{"formula": "L12 NbRu₃", "sg": "Pm3̄m, No. 221", "xc": "LDA", "density of states within about 0.4 eV of the Fermi level [states/eV per atom]": 1.064}
{"formula": "Cr2 O6 Sc1 V1", "sg": "R3, No. 146", "case": "neutral Cr_Sc center, 40-atom cell", "xc": "r2SCAN", "calculated widest gap near the Fermi level [eV]": 0.771, "calculated gap between filled and empty levels [eV]": 0.771}
{"formula": "ordered NiTe₀.₅Se₁.₅", "sg": "C2/m, No. 12", "xc": "MS0", "density of states within about 0.4 eV of the Fermi level [states/eV per atom]": 0.450}
{"formula": "CdHg3S4", "sg": "I-42m", "case": "Sb substituting for Cd, 1 in 4", "xc": "HSE06", "calculated widest gap near the Fermi level [eV]": 0.569, "calculated gap between filled and empty levels [eV]": 0.000}
{"formula": "Hf2 O7 Sr3", "sg": "Ccce, No. 68", "xc": "MACE-MPA-0 (machine-learned potential)", "energy of formation [eV/atom]": -3.4}
{"formula": "As1 Mg2 Ni3(101̄0)", "sg": "P6₃/mmc, No. 194", "case": "12.9 Å film", "xc": "HSE06", "remark": "doubtful: it includes the strain energy of another functional's geometry", "surface energy [J/m2]": 1.5}
{"formula": "Ga1 S2", "sg": "P1̄, No. 2", "case": "two-dimensional (2D) nanosheet, 3 layers", "xc": "PBEsol+D3", "electron affinity [eV]": 4.0}
{"formula": "Cd1 Mg2 Se3", "sg": "Cc, No. 9", "case": "As_Se center (site 3 of 3), 5.56% As", "xc": "PBE0-1/3", "remark": "doubtful", "calculated widest gap near the Fermi level [eV]": 2.247}
{"formula": "ordered Mg₀.₅Zn₀.₅La", "sg": "P4/mmm, No. 123", "xc": "r2SCAN", "density of states within about 0.2 eV of the Fermi level [states/eV per atom]": 0.883, "mean Fermi velocity [10⁵ m/s]": 3.194}
{"formula": "Ni1 Si2 Y1 Zn1", "sg": "I4̄m2, No. 119", "case": "neutral Znᵢ center, 25-atom cell", "xc": "LDA", "density of states within about 0.4 eV of the Fermi level [states/eV per atom]": 0.239}
{"formula": "Ba1 Ge1 Ni1 Si1", "sg": "Pm, No. 6", "xc": "HSEsol", "calculated band gap [eV]": 0.0}
{"formula": "Ni2Al5", "case": "(001) film, about 10 Å thick", "xc": "HSE06", "work function [eV]": 4.5}
{"formula": "lithium orthoniobate(100)", "sg": "I4/mmm, No. 139", "case": "10.2 Å film", "xc": "optB88-vdW", "ionization energy [eV]": 6.6}
{"formula": "Ni6Mn5Fe", "sg": "C2/m", "xc": "HSEsol", "net moment [μB/atom]": 2.2}
{"formula": "Rb2 S4 Sn1 Th1", "sg": "P2/m, No. 10", "xc": "HSE06", "calculated widest gap near the Fermi level [eV]": 2.023, "calculated gap between filled and empty levels [eV]": 2.023}
{"formula": "Ca1 Co2 Ga3", "sg": "Cmcm, No. 63", "xc": "r2SCAN", "density of states within about 0.4 eV of the Fermi level [states/eV per atom]": 0.643}